First-principles data

Formula	Space group	System	Functional	Remark	Result
Al2PdAg	Fm-3m	-	revPBE	-	V/N 15.8 Å³/atom
NbZnLaSrO6	F-43m	-	DFT-PBE	without LO-TO splitting	highest-frequency Γ mode without LO–TO splitting 807 cm-1
ZnCaO2	P3m1	-	rigid-ion Morse (force field)	-	V/N 15.0 Å³/atom
ZrNa4CO6	C2	-1.5% (010) biaxial strain	DFT-PBE	-	longest center-to-vertex distance in the Na coordination polyhedron 2.585 Å; strain component in the direction normal to (010) 1.792 %